- MgCd2Se2Te (P3m1), H_i^×, 24-atom host supercell, chemical potentials taken from the elemental phases: LDA (remark: doubtful: it includes the strain energy of another functional's geometry) defect formation enthalpy ΔHf 1.37 eV
- W-Ir-Pt compound W2Ir9Pt (P4/mmm), W_Ir^× (site 3 of 4), 48-atom host supercell, chemical potentials taken from the elemental phases: GGA-PBEsol defect formation enthalpy ΔHf 0.40 eV